crystal & symmetry & case & functional & remark & result \\
\hline
La8PtPd5 & I-4, No. 82 & point defect V_La^× (next to 2 Pd and 1 Pt), 28-atom cell, from the pure elements & HSE06 & doubtful: it includes the strain energy of another functional's geometry & ΔEf 1.77 eV \\
Ti3Ru8Al5 & I4mm, No. 107 & point defect Zn_Al (site 1 of 5), 1 in 10 & r²SCAN & - & substitutional energy 1.81 eV \\
Cu4TiTe4 & I-42m & - & HSE06 & - & median energy of optical excitations 3.884 eV \\
Li4ZnN2 & C2/m, No. 12 & - & HSE06 & - & strong-absorption onset (α = 10 μm⁻¹) 3.365 eV; 589 nm reflectivity 17.87 %; refractive index n (λ = 589 nm) 2.464; optical constant k at λ = 589 nm 0.000; refractive index n (λ = 193 nm) 2.086; optical constant k at λ = 193 nm 1.749 \\
Ru3Rh2Co5 & P3m1, No. 156 & - & N12 & - & density of electronic states g(E) within roughly 0.4 eV on either side of the Fermi level 1.328 states/eV per atom; degree of spin polarisation around EF -7.48 %; maximum spin magnetic moment on a single atom 1.651 Bohr magnetons \\
BaCrSeO6 & C2, No. 5 & point defect Ba_i^×, 27-atom cell & TASK & - & total spin magnetic moment of the cell 8.001 Bohr magnetons; maximum spin magnetic moment on a single atom 2.960 Bohr magnetons \\
TiCrAlC(11-20) surface & P-6m2, No. 187 & 7.3 Å film & PBEsol & - & γ_surf 2.68 J/m² \\
Ga6PAs2Sb3 & P1 & - & r²SCAN & - & lattice parameter a 4.154 Å; b lattice parameter 7.192 Å; cell parameter along the c axis 10.98 Å \\
FrInO2 & I-42d, No. 122 & point defect V_In^×, 32-atom cell, from the pure elements & HSE06 & doubtful: it includes the strain energy of another functional's geometry & ΔEf 8.38 eV \\
Ag2SiSeTe2 & Cmc21 & - & MACE-MPA-0 (machine-learned potential) & - & frequency of the lowest Γ-point optical mode (negative values denote imaginary frequencies) 23.79 cm⁻¹ \\
Sr3Mg2Al4 & C2/m, No. 12 & - & HSE06 & doubtful: it includes the strain energy of another functional's geometry & E_form -0.15 eV per atom \\
BaPdP(100) surface & I41md, No. 109 & 4.4 Å film & WC & - & work function φ 1.31 eV \\
MgCd2S3 & P3m1, No. 156 & point defect Ga_Cd (site 4 of 4), 1 in 12 & PBEsol+D3(BJ) & doubtful: it includes the strain energy of another functional's geometry & substitutional energy 0.83 eV \\
Mg2CdZn3Te6 & P1 & Au substituting for Mg (site 2 of 2), 1 in 4 & HSE06 & doubtful: it includes the strain energy of another functional's geometry & substitutional energy 2.70 eV \\
NiC2N2S2 & C2/m, No. 12 & point defect C_i^×, 42-atom cell & r2SCAN+rVV10 & - & total spin magnetic moment of the cell 10 Bohr magnetons; maximum spin magnetic moment on a single atom 1.490 Bohr magnetons \\
Li3Ba2TaN4(001) surface & C2/c, No. 15 & 19.2 Å film & HSE06 & - & E_vac − E_VBM 3.44 eV \\
BaPt2In & P63/mmc, No. 194 & point defect Sr_Ba, 1 in 8 & PET-OMAD-S (machine-learned potential) & - & substitutional energy -0.04 eV \\
β-tellurium monoiodide & - & nanosheet, 2 layers & HISS & - & effective mass of electrons 0.35 m0 \\
Cu2GeSeTe2(010) surface & Imm2, No. 44 & 12.3 Å film & HSE06 & - & work function φ 5.11 eV \\
MoCoNi2(001) surface & Cmcm, No. 63 & 8.3 Å film & EAM (force field) & - & γ_surf 1.74 J/m² \\
Pd2Ni & C2/m, No. 12 & - & PBEsol & - & lattice parameter a 10.20 Å; b lattice parameter 2.710 Å; cell parameter along the c axis 6.052 Å; mass density 11.26 g/cm³; average distance from each atom to its closest neighbor 2.521 Å; lattice angle β of the conventional cell 106.7 deg \\
Ir3PtAl4 & P4/mmm, No. 123 & point defect V_Pt^×, 32-atom cell & TPSS & - & density of electronic states g(E) within roughly 0.4 eV on either side of the Fermi level 0.218 states/eV per atom \\
Hf4VS8Se2 & Cm, No. 8 & nanosheet, 1 layer & HSE06+D3(BJ) & - & maximum spin magnetic moment on a single atom 1.114 Bohr magnetons \\
Sr2PbO4-type manganese orthogermanate & - & - & HSE06 & not the ground state & volume per atom 10.3 A^3/atom \\